Computed values

compound, symmetry, theory, remark, enthalpy of mixing ΔH_mix from the R-3 end members MgSnBr6 and MgMnBr6 [meV per atom]
Mg3MnSn2Br18, #2, HSE06, doubtful: it includes the strain energy of another functional's geometry, 2.892